Simulation summary

YAlO<sub>3</sub> (yttrium orthoaluminate) in Pnma, element: O, hole: whole by HSE06, with a whole hole => first-inflection energy of the oxygen K absorption edge with the HSE06 hybrid functional 533.5 eV, energy of the first absorption maximum at the oxygen K edge calculated with HSE06 535.87 eV, first-peak cross-section of the O K-edge XANES (HSE06) 1.018 Mb, O K-edge XAS energy at maximum intensity, E<sub>max</sub> (HSE06) 541.7 eV